Simulation summary

amorphous Al2O3 with 7.2 OH per nm², reaction O-H* + MoCl5 → O-MoCl4* + HCl at a full inhibitor layer of phenylphosphonic acid (bound by PhPO3H2 + OH* → PC6H6O3* + H2O; 3.6 per nm²), 1.11 nm² cell, gas at 10 Pa; transition-state theory on HSE06-D3(BJ)//r2SCAN+rVV10 (remark: not checked against measurements; a higher saddle may lie on the way; one patch of a glass that a learned potential made; the slab has a lower form; with estimated vibrations); log10 of the rate constant from the adsorbed state in s⁻¹ at 400 °C -18.2
bare Si-Co-Si-terminated CoSi2(111) surface, reaction Hf(NMe2)4 → Hf(NMe2)3* + NMe2* (Hf(NMe2)4 = tetrakis(dimethylamido)hafnium) at a full inhibitor layer of butanethiol (bound by BuSH → C4H9S* + H*; 3.6 per nm²), surface cell area 1.10 nm², p = 10 Pa; transition-state theory on optB88-vdW//r2SCAN+rVV10 (remark: not checked against measurements; a surface atom is drawn up, over an unknown barrier; from a constrained structure, not a true saddle; with estimated vibrations); log10 of the rate constant from the adsorbed state in s⁻¹ at 250 °C -44.2
bare copper(110), reaction Hf(NMe2)4 → Hf(NMe2)3* + NMe2* (Hf(NMe2)4 = tetrakis(dimethylamido)hafnium) at a full inhibitor layer of aniline (bound by aniline → C6H6N* + ½ H2; 3.7 per nm²), less one molecule per cell,, surface cell area 1.08 nm², p = 10 Pa; transition-state theory on optB88-vdW//r2SCAN+rVV10 (remark: not checked against measurements; with estimated vibrations); log10 of the rate constant from the adsorbed state in s⁻¹ at 250 °C 3.9
bare ruthenium(0001), reaction NiCp2 → C10H9Ni* + H* (by C-H scission; NiCp2 = bis(cyclopentadienyl)nickel) at a full inhibitor layer of aniline (bound by aniline → C6H6N* + ½ H2; 1.9 per nm²), surface cell area 1.57 nm², p = 10 Pa; transition-state theory on rev-vdW-DF2//r2SCAN+rVV10 (remark: not checked against measurements; from a constrained structure, not a true saddle; the top may be a constrained point on the way into the layer; with estimated vibrations); log10 of the rate constant from the adsorbed state in s⁻¹ at 250 °C 10.5; log10(k_rev/s⁻¹) at 250 °C 4.0; log10 of the fraction of impinging molecules that react at 250 °C -0.4
OH-terminated amorphous HfO2 (6.7 OH nm⁻²), reaction O-H* + HfCp(NMe2)3 → O-Hf(C5H5)(NMe2)2* + HNMe2 (HfCp(NMe2)3 = (cyclopentadienyl)tris(dimethylamido)hafnium) at a full inhibitor layer of octylphosphonic acid (bound by OctPO3H2 + OH* → PC8H17O3* + H* + H2O; 5.0 per nm²), less one molecule per cell,, surface cell area 1.19 nm², p = 10 Pa; transition-state theory on ωB97M-V//r2SCAN+rVV10 (remark: not checked against measurements; from a constrained structure, not a true saddle; one patch of a glass that a learned potential made; the reference layer relaxed to a lower form; with estimated vibrations); log10 of the rate constant from the adsorbed state in s⁻¹ at 250 °C -62.1
OH-terminated amorphous SiO2 (4.1 OH nm⁻²), reaction [C5H13O2Si]* + Ru(PhEt)(Et-chd) → [C5H13O2Si]Ru(PhEt)* + Et-chd (Ru(PhEt)(Et-chd) = (1-ethyl-1,4-cyclohexadiene)(ethylbenzene)ruthenium) at a full inhibitor layer of trimethoxy(propyl)silane (bound by Si(nPr)(OMe)3 + H* → SiC5H13O2* + CH4O; 2.8 per nm²), surface cell area 1.45 nm², p = 10 Pa; transition-state theory on optB88-vdW//r2SCAN+rVV10 (remark: not checked against measurements; from a constrained structure, not a true saddle; one patch of a glass that a learned potential made; the constraint may raise the top; the slab has a lower form; the true top may be higher; with estimated vibrations); log10 of the rate constant from the adsorbed state in s⁻¹ at 250 °C -15.8
bare tungsten(110), reaction Si(OH)(OtBu)3 → Si(OtBu)3* + OH* (Si(OH)(OtBu)3 = tris(tert-butoxy)(hydroxy)silane) at a full inhibitor layer of aniline (bound by aniline → C6H6N* + ½ H2; 2.7 per nm²), surface cell area 1.48 nm², p = 10 Pa; transition-state theory on r2SCAN+rVV10 (remark: not checked against measurements; from a constrained structure, not a true saddle; with estimated vibrations); log10 of the rate constant from the adsorbed state in s⁻¹ at 250 °C -4.1
OH-terminated a-MoO3 (4.1 OH/nm²) as a model for molybdenum native oxide, reaction MoCl5 → MoCl4* + Cl* at a full inhibitor layer of butylphosphonic acid (bound by BuPO3H2 + OH* → PC4H10O3* + H2O; 3.4 per nm²), surface cell area 1.46 nm², p = 10 Pa; transition-state theory on optB88-vdW//r2SCAN+rVV10 (remark: not checked against measurements; a lower path may exist; a structure isn't fully relaxed; from a constrained structure, not a true saddle; may be too low, as electrons probably enter the slab's coarsely sampled conduction band; one patch of a glass that a learned potential made; with estimated vibrations); log10 of the rate constant from the adsorbed state in s⁻¹ at 400 °C 7.2
Cl-capped silicon (100)-(2×1) surface, one Cl on each atom of the dimers, reaction Hf(MeCp)2Me(OMe) → HfC13H17O(Cl)* + CH3* (in which the surface's Si-Cl bond parts, with what it took from the surface in brackets; Hf(MeCp)2Me(OMe) = methoxo(methyl)bis(methylcyclopentadienyl)hafnium), surface cell area 1.18 nm², p = 10 Pa; transition-state theory on optB88-vdW//r2SCAN+rVV10 (remark: r2SCAN+rVV10 missed its lab check on sticking probabilities; with estimated vibrations); log10 of the rate constant from the adsorbed state in s⁻¹ at 250 °C -4.7
4H-SiC(0001), with one H on each top Si atom, reaction Si-H* + Hf(MeCp)2Me(OMe) → Si-OMe* + HfH(MeCp)2Me (Hf(MeCp)2Me(OMe) = methoxo(methyl)bis(methylcyclopentadienyl)hafnium), 0.98 nm² cell, gas at 10 Pa; transition-state theory on HSE06-D3(BJ)//r2SCAN+rVV10 (remark: r2SCAN+rVV10 missed its lab check on sticking probabilities; a lower path may exist; on the hexagonally stacked one of this polytype's two terraces; with estimated vibrations); log10 of the rate constant from the adsorbed state in s⁻¹ at 250 °C -14.9
hydroxylated wurtzite ZnO(0001), with 5.6 bridging OH per nm², reaction O-H* + HfCl4 → O-HfCl3* + HCl at a full inhibitor layer of aniline (bound by aniline + OH* → C6H6N* + H2O; 4.9 per nm²), less one molecule per cell,, 1.44 nm² cell, gas at 10 Pa; transition-state theory on rev-vdW-DF2//r2SCAN+rVV10 (remark: not checked against measurements; from a constrained structure, not a true saddle; the polar slab has an unscreened field; the reference layer relaxed to a lower form; the true top may be higher; with estimated vibrations); log10 of the rate constant from the adsorbed state in s⁻¹ at 250 °C -2.3
clean c-TaN(100), distorted, reaction Hf(NMe2)4 → Hf(NMe2)3* + NMe2* (Hf(NMe2)4 = tetrakis(dimethylamido)hafnium) at a full inhibitor layer of ethanol (bound by EtOH → C2H5O* + ½ H2; 7.8 per nm²), surface cell area 1.54 nm², p = 10 Pa; transition-state theory on optB88-vdW//r2SCAN+rVV10 (remark: not checked against measurements; a structure isn't fully relaxed; from a constrained structure, not a true saddle; its electronic state is in doubt; the ideal slab's distortion is peculiar to this cell; the inhibitors move aside, over an unknown barrier; with estimated vibrations); log10 of the rate constant from the adsorbed state in s⁻¹ at 250 °C -37.7
bare TiSi2(001) in the C54 phase, reaction [C4H7O]* + Hf(NMe2)4 → NMe2* + [C4H7O]Hf(NMe2)3* (Hf(NMe2)4 = tetrakis(dimethylamido)hafnium) at a full inhibitor layer of butanal (bound by butanal → C4H7O* + H*; 3.8 per nm²), surface cell area 1.57 nm², p = 10 Pa; transition-state theory on r2SCAN+rVV10 (remark: not checked against measurements; from a constrained structure, not a true saddle; the slab has a lower form; with estimated vibrations); log10 of the rate constant from the adsorbed state in s⁻¹ at 250 °C -6.1
H-covered Si0.5Ge0.5(100)-(2×1) in which both atoms of every dimer carry one H each, reaction Si-H* + Si3H8 → Si-SiH(SiH3)2* + H2, surface cell area 1.22 nm², p = 10 Pa; transition-state theory on ωB97M-V//r2SCAN+rVV10 (remark: r2SCAN+rVV10 missed its lab check on sticking probabilities; one random arrangement of the alloy; with estimated vibrations); log10 of the rate constant from the adsorbed state in s⁻¹ at 250 °C -10.8
amorphous Ta2O5 with 4.7 OH·nm⁻² following the surface reaction O-H* + Mo(C6H6)2 → O-Mo(C6H6)(C6H6·H)*, reaction Mo(C6H6)(C6H6·H)* + H2 → MoH(C6H6)(C6H6·H)* + H* (with that H on an atom that held the fragment), surface cell area 1.27 nm², p = 10 Pa; transition-state theory on HSE06-D3(BJ)//r2SCAN+rVV10 (remark: not checked against measurements; a lower path may exist; its electronic state is in doubt; one patch of a glass that a learned potential made; the slab has a lower form; with estimated vibrations); log10 of the rate constant from the adsorbed state in s⁻¹ at 250 °C -1.2
hydroxylated hexagonal La2O3(0001), with 10.0 OH per nm², reaction Hf(NMe2)4 → Hf(NMe2)3* + NMe2* (Hf(NMe2)4 = tetrakis(dimethylamido)hafnium), 1.20 nm² cell, gas at 10 Pa; transition-state theory on HSE06-D3(BJ)//r2SCAN+rVV10 (remark: r2SCAN+rVV10 missed its lab check on sticking probabilities; a lower path may exist; includes a rearrangement of the surface; the slab has a lower form; the surface has many forms, and lower ones may exist; with estimated vibrations); log10 of the rate constant from the adsorbed state in s⁻¹ at 250 °C 1.6
clean NiAl(110), reaction HfCl4 → HfCl3* + Cl* at a full inhibitor layer of butanethiol (bound by BuSH → C4H9S* + ½ H2; 6.5 per nm²), surface cell area 0.92 nm², p = 10 Pa; transition-state theory on optB88-vdW//r2SCAN+rVV10 (remark: not checked against measurements; an inhibitor lifts off the surface, over an unknown barrier; from a constrained structure, not a true saddle; includes a rearrangement of the surface; its electronic state is in doubt; the inhibitors move aside, over an unknown barrier; with estimated vibrations); log10 of the rate constant from the adsorbed state in s⁻¹ at 250 °C -16.1
β-Si3N4(0001) with 6.0 OH and 6.0 NH per nm², carrying the product of O-H* + Ru(cymene)(chd) → O-Ru(cymene)(chd·H)*, reaction Ru(cymene)(chd·H)* + H2 → RuH(cymene)(chd·H)* + H* (with that H on an atom that held the fragment), surface cell area 1.50 nm², p = 10 Pa; transition-state theory on optB88-vdW//r2SCAN+rVV10 (remark: not checked against measurements; a lower path may exist; the slab has a lower form; with estimated vibrations); log10 of the rate constant from the adsorbed state in s⁻¹ at 250 °C 2.4
bare W2N(001) (tetragonal, β-Mo2N-type), reaction MoO2Cl2 → MoO2Cl* + Cl* at a full inhibitor layer of (dimethylamino)trimethylsilane (bound by SiMe3(NMe2) → SiC5H14N* + ½ H2; 2.0 per nm²), less one molecule per cell,, surface cell area 1.46 nm², p = 10 Pa; transition-state theory on rev-vdW-DF2//r2SCAN+rVV10 (remark: not checked against measurements; its electronic state is in doubt; the slab has a lower form; with estimated vibrations); log10 of the rate constant from the adsorbed state in s⁻¹ at 400 °C 7.0
pristine W-terminated WC(0001) surface, reaction Hf(NEtMe)4 → Hf(NEtMe)3* + NEtMe* (Hf(NEtMe)4 = tetrakis(ethylmethylamido)hafnium), surface cell area 0.88 nm², p = 10 Pa; transition-state theory on optB88-vdW//r2SCAN+rVV10 (remark: r2SCAN+rVV10 missed its lab check on sticking probabilities; a lower, reacted state exists; crowded by its periodic images; with estimated vibrations); log10 of the rate constant from the adsorbed state in s⁻¹ at 250 °C 4.5
w-CoO(0001) with a bridging OH density of 5.7 × 10¹⁴ cm⁻² (Co native oxide model), reaction HfCl4 → HfCl3* + Cl* at a full inhibitor layer of 3-hexyne (bound by hexyne + H* → C6H11*; 2.8 per nm²), surface cell area 1.40 nm², p = 10 Pa; transition-state theory on optB88-vdW//r2SCAN+rVV10 (remark: not checked against measurements; from a constrained structure, not a true saddle; the top may be a constrained point on the way into the layer; the top of the way in, as none of the reaction's own was located; this method nearly closes the oxide's gap; with estimated vibrations); log10 of the rate constant from the adsorbed state in s⁻¹ at 250 °C 6.3
bare TiN(100), reaction Ru(cymene)(chd) → Ru(cymene)* + chd* (Ru(cymene)(chd) = (1,3-cyclohexadiene)(p-cymene)ruthenium) at a full inhibitor layer of butanethiol (bound by BuSH → C4H9S* + ½ H2; 5.6 per nm²), less one molecule per cell,, 1.78 nm² cell, gas at 10 Pa; transition-state theory on rev-vdW-DF2//r2SCAN+rVV10 (remark: not checked against measurements; from a constrained structure, not a true saddle; the reference layer relaxed to a lower form; with estimated vibrations); log10 of the rate constant from the adsorbed state in s⁻¹ at 250 °C -73.5
bare molybdenum(110), reaction Mo(PhEt)2 → C16H19Mo* + H* (by C-H scission; Mo(PhEt)2 = bis(ethylbenzene)molybdenum) at a full inhibitor layer of butylphosphonic acid (bound by BuPO3H2 → PC4H10O3* + ½ H2; 5.9 per nm²), less one molecule per cell,, surface cell area 1.54 nm², p = 10 Pa; transition-state theory on optB88-vdW//r2SCAN+rVV10 (remark: not checked against measurements; a structure isn't fully relaxed; from a constrained structure, not a true saddle; the reference layer relaxed to a lower form; with estimated vibrations); log10 of the rate constant from the adsorbed state in s⁻¹ at 250 °C -34.4
amorphous Si2N2O (1.7 NH2/nm², 3.4 OH/nm², 3.4 NH/nm²), reaction O-H* + Ru(EtCp)2 → O-Ru(EtCp)* + EtCpH (Ru(EtCp)2 = bis(ethylcyclopentadienyl)ruthenium) at a full inhibitor layer of (dimethylamino)trimethylsilane (bound by SiMe3(NMe2) + H* → SiC3H9* + C2H7N; 2.5 per nm²), surface cell area 1.18 nm², p = 10 Pa; transition-state theory on optB88-vdW//r2SCAN+rVV10 (remark: not checked against measurements; from a constrained structure, not a true saddle; its edge-sharing tetrahedra may be unusually reactive; one patch of a glass that a learned potential made; the slab has a lower form; with estimated vibrations); log10 of the rate constant from the adsorbed state in s⁻¹ at 250 °C -33.8
Cu2O(100) with a bridging-OH density of 5.6 nm⁻² (copper native-oxide model), holding the O-MoO2Br* left when MoO2Br2 reacts with O-H* and releases HBr, reaction MoO2Br* + H2 → MoHOBr(OH)*, surface cell area 1.43 nm², p = 10 Pa; transition-state theory on rev-vdW-DF2//r2SCAN+rVV10 (remark: not checked against measurements; a lower path may exist; the path was followed in a higher electronic state; with estimated vibrations); log10 of the rate constant from the adsorbed state in s⁻¹ at 250 °C -4.1